Calculated properties

formula & space group & case & method & remark & result \\
\hline
Li$_{2}$AlInSe$_{4}$ & I$\bar{4}$ & - & r²SCAN & - & orientationally averaged effective hole mass (harmonic average) 0.583 mₑ; ΔE$_{mix}$ vs. I$\bar{4}$2d LiInSe$_{2}$ and I$\bar{4}$2d LiAlSe$_{2}$ -0.510 meV atom⁻¹ \\
BaPbSn$_{2}$S$_{4}$ & C2/m & - & GGA-PBEsol & doubtful & orientationally averaged effective hole mass (harmonic average) 0.274 mₑ \\
Lu2TaNbO8 & P2 & - & GGA-PBE & - & orientationally averaged effective hole mass (harmonic average) 1.774 mₑ \\
SnSi$_{5}$C$_{6}$ & Cm & - & SCAN & - & orientationally averaged effective hole mass (harmonic average) 0.519 mₑ \\
PtPdSe$_{2}$S$_{2}$ & Pc & atomically thin sheet, 2 layers & DFT-LDA & doubtful & orientationally averaged effective hole mass (harmonic average) 1.877 mₑ \\
Al$_{4}$Sb$_{3}$Bi & Pmm2 & - & GGA-PBEsol & - & orientationally averaged effective hole mass (harmonic average) 0.132 mₑ; Hill shear modulus 27.38 GPa; E$_{VRH}$ 69.72 GPa; Γ-point frequency of the computational cell's topmost phonon branch 330.1 1/cm; VRH Poisson's ratio 0.273; speed of sound (longitudinal, polycrystalline) 4.308 km s⁻¹ \\
Zr$_{2}$Br$_{5}$Cl$_{3}$ & P1 & - & DFT-LDA & doubtful & orientationally averaged effective hole mass (harmonic average) 1.245 mₑ \\
ZrSn$_{2}$GeO$_{8}$ & I$\bar{4}$ & - & GGA-PBE & - & orientationally averaged effective hole mass (harmonic average) 3.106 mₑ \\
CsNaPdI2Br4 & I-4m2 & - & r²SCAN & doubtful & orientationally averaged effective hole mass (harmonic average) 1.057 mₑ \\
Ga$_{2}$TeS & R3m & - & LDA+SOC & doubtful & orientationally averaged effective hole mass (harmonic average) 0.252 mₑ \\
Al$_{3}$Ga$_{5}$Te$_{2}$Se$_{2}$S$_{4}$ & P1 & - & DFT-LDA & - & orientationally averaged effective hole mass (harmonic average) 0.711 mₑ; ΔE$_{mix}$ vs. Pm Al$_{4}$TeSeS$_{2}$ and Pm Ga$_{4}$TeSeS$_{2}$ -21.67 meV atom⁻¹ \\
CsRb3Ga4S8 & C2 & - & GGA-PBE & - & orientationally averaged effective hole mass (harmonic average) 3.562 mₑ; ΔE$_{mix}$ vs. C2/c CsGaS$_{2}$ and C2/c RbGaS$_{2}$ 2.333 meV atom⁻¹ \\
YInAl$_{4}$N$_{6}$ & Cm & - & TPSS & - & orientationally averaged effective hole mass (harmonic average) 1.348 mₑ \\
CdScInSe$_{4}$ & P222 & - & DFT-LDA & doubtful & orientationally averaged effective hole mass (harmonic average) 1.011 mₑ \\
PbBr$_{2}$ & Pnma & atomically thin sheet, 1 layer & DFT-LDA & doubtful & orientationally averaged effective hole mass (harmonic average) 2.044 mₑ \\
InGaS$_{2}$ & R3m & atomically thin sheet, 1 layer & PBE+D3(BJ) & - & orientationally averaged effective hole mass (harmonic average) 3.608 mₑ \\
Hf$_{2}$TiSnS$_{8}$ & Cm & - & vdW-DF-cx & doubtful: the gap is so narrow that the bands may be inverted & orientationally averaged effective hole mass (harmonic average) 0.637 mₑ \\
WMoTe$_{4}$ & Pmma & atomically thin sheet, 2 layers & rSCAN & - & orientationally averaged effective hole mass (harmonic average) 0.531 mₑ \\
Ba2SrSc2S6 & I4mm & - & GGA-PBEsol & - & orientationally averaged effective hole mass (harmonic average) 0.592 mₑ \\
SbAsO$_{5}$ & C2/c & - & GGA-PBE & doubtful & orientationally averaged effective hole mass (harmonic average) 2.402 mₑ \\
Na2TaNbO6 & R3 & - & vdW-DF-cx & doubtful & orientationally averaged effective hole mass (harmonic average) 3.415 mₑ \\
GaAl$_{3}$B$_{2}$As$_{6}$ & Cm & - & WC & - & orientationally averaged effective hole mass (harmonic average) 0.196 mₑ \\
CsTlTiF$_{6}$ & P3m1 & - & SCAN & doubtful & orientationally averaged effective hole mass (harmonic average) 2.658 mₑ \\
SnSi2HfO8 & Pmmm & - & GGA-PBE & - & orientationally averaged effective hole mass (harmonic average) 1.535 mₑ \\